compound  case  functional  remark  result
α-cristobalite SiO2(101) with 4.9 single silanols per nm²  reaction O-AlMeCl* + H2O2 → O-AlCl(OOH)* + CH4 (co-reactant's ligand exchange; following O-H* + AlMe2Cl → O-AlMeCl* + CH4; the grafted Al is bonded to one O and one OH of the surface), 1.63 nm² cell  rev-vdW-DF2//r2SCAN+rVV10  r2SCAN+rVV10 missed its lab check on barriers  activation barrier (from the adsorbed state) 1.03 eV; transition-state energy (relative to the separated reactants) 0.20 eV; reverse barrier (from the adsorbed products) 1.75 eV
Si(100)-(2×1), with one H on each dimer atom  reaction Si-H* + SiH(NMe2)3 → Si-NMe2* + SiH2(NMe2)2 (ligand's swap with surface hydrogen), 1.18 nm² cell  HSE06-D3(BJ)//r2SCAN+rVV10 with a ωB97M-V cluster correction  not checked against measurements  activation barrier (largest rise from a minimum to a saddle) 1.19 eV; transition-state energy (relative to the separated reactants) 0.55 eV; reverse barrier (largest rise from a minimum to a saddle) 0.85 eV; overall barrier (largest rise from any state to a later one, desorption included) 1.19 eV
slab of Ge(111) whose top-layer atoms are each capped with one H  etch step (*Ge)GeH2(OH) + HCl(g) → *GeH + GeH2Cl(OH)(g) (HCl breaking the last Ge-Ge back bond), 1.25 nm² surface cell  HSE06-D3(BJ)//r2SCAN+rVV10 with a ωB97M-V cluster correction  r2SCAN+rVV10 missed its lab check on barriers  activation barrier (from the adsorbed state) 1.81 eV; transition-state energy (relative to the separated reactants) 1.44 eV; reverse barrier (from the adsorbed products) 1.87 eV